{"formula": "Mg1 Se4 Si1 Tl2", "sg": "I-42m", "case": "(001) plane strained biaxially by +2%, remaining dimensions unchanged", "xc": "DFT-PBEsol", "energy relative to the unstrained cell [meV/atom]": 4.024, "mean in-plane stress, positive in tension [GPa]": 1.194}
{"formula": "anti-rutile Ti2N", "case": "uniaxially strained by -0.75% along [110]", "xc": "DFT-r2SCAN", "lowest optical phonon at the zone centre (negative if imaginary) [cm⁻¹]": 79.53}
{"formula": "Ga5 P4 Sb1", "sg": "Cm", "xc": "TASK", "calculated smallest direct gap [eV]": 1.600}
{"formula": "Ni8Al3B", "sg": "P422", "xc": "DFT-PBEsol", "volume [Å³ per atom]": 11.1}
{"formula": "ZnNbCu4", "sg": "F-43m", "xc": "DFT-HSE06", "remark": "without LO-TO splitting", "highest zone-center phonon frequency [cm⁻¹]": 355}
{"formula": "Al1 As3 Ga4 N2", "sg": "R3m", "xc": "PET-OMat-S (machine-learned potential)", "remark": "without LO-TO splitting", "highest zone-center phonon frequency [cm⁻¹]": 661}
{"formula": "MgSnP2O8", "sg": "C2/m", "case": "-1% biaxial strain in the (100) plane", "xc": "DD-RSH-CAM", "calculated smallest direct gap [eV]": 7.526}
{"formula": "Ga1 Sb1 Ti6", "sg": "Pm-3", "xc": "LAK", "density of states within about 0.2 eV of the Fermi level [states/eV per atom]": 1.439}
{"formula": "In1 Sr4 Zn1", "sg": "P4/mmm", "case": "uniaxially strained by -2.4% along [001]", "xc": "DFT-PBEsol", "volume [Å³ per atom]": 36.5}
{"formula": "Ge1 Si4 Sn1", "sg": "I-4m2", "case": "under +2.4% shear between [110] and [001]", "xc": "GLLB-SC", "calculated smallest direct gap [eV]": 0.529}
{"formula": "Ba3 Bi2 Ca3 H3 Sb1", "sg": "R32", "case": "4 GPa", "xc": "HSE03", "remark": "without LO-TO splitting", "highest zone-center phonon frequency [cm⁻¹]": 1001}
{"formula": "Cl4 Fr2 Ge1", "sg": "I4/mmm", "xc": "rMS-RPBEl", "hole mass (harmonic mean over directions) [m_e]": 0.312}
{"formula": "Ca3 N4 Se1 Sr5", "sg": "Cm", "xc": "DFT-PBEsol", "calculated band gap [eV]": 0.21}
{"formula": "P2 S4 Ti1 Zr3", "sg": "Pm", "xc": "r2SCAN+D3(BJ)", "remark": "without LO-TO splitting", "highest zone-center phonon frequency [cm⁻¹]": 399}
{"formula": "Ir1 Ru1 Sc2", "sg": "P4/mmm", "xc": "DFT-PBEsol", "longitudinal speed of sound in a polycrystal [km/s]": 5.281, "transverse speed of sound in a polycrystal [km/s]": 2.816, "elastic Debye temperature [K]": 371.5}
{"formula": "PbZn4SeTe4", "sg": "I4/mmm", "xc": "DFT-r2SCAN", "lowest optical phonon at the zone centre (negative if imaginary) [cm⁻¹]": -59.22}